First-principles data

trigonal Hf2BCl2 (P-3m1, #164) / r2SCAN+rVV10 / crystal density 7.83 g/cm³ / formation energy with respect to competing phases -83 meV/atom / crystal binding energy relative to isolated atoms 6.08 eV per atom / electronic density of states at the Fermi level N(EF) 0.20 per eV per atom
rhombohedral Ni5O8 (R-3m, #166) / r2SCAN+U / atomic volume 9.9 A^3/atom
YZnF5 (I-4m2) / DFT (PBE) / E_f -3.29 eV per atom
tetragonal CsAuI3 perovskite (I4/mmm) / r2SCAN+rVV10 / calculated bandgap energy 0.54 eV [experiment: optical gap 1.31 eV (distorted perovskite, optical reflectivity)]
La2MgCu2 (P4/mbm) / DFT (PBE) / crystal density 5.73 g/cm³ / formation energy with respect to competing phases -13 meV/atom / crystal binding energy relative to isolated atoms 3.60 eV per atom / electronic density of states at the Fermi level N(EF) 1.00 per eV per atom
BeMnSe2 (I-42d) / r2SCAN+rVV10 / largest altermagnetic splitting between spin-up and spin-down bands 0.20 eV / energy of the lowest non-altermagnetic order relative to the lowest altermagnetic order 23.2 meV per magnetic atom
trigonal K3Nb3O6(BO3)2 (P31m, #157) / DFT (PBE) / total magnetic moment per atom 0.00 μB per atom
Ta4V2N3 (C2/m) / PBEsol, from the elastic constants / polycrystalline longitudinal sound velocity 6.09 km s⁻¹ / polycrystalline transverse sound velocity 3.33 km s⁻¹ / Debye temperature θD calculated from elastic constants 478 K